First-principles data

Si vacancy decorated with 4 H atoms near the interface of SiO2 on Si-strained Si0.75Ge0.25(110), 2.9 Å deep in Si0.75Ge0.25, measured from interface 1 by r2SCAN (remark: one site in one model; not checked against measurements) -> binding energy (positive if bound) relative to 4 separate atoms of interstitial H 9.5 Å into the Si0.75Ge0.25 (Fermi level at the CBM of Si0.75Ge0.25) 6.52 eV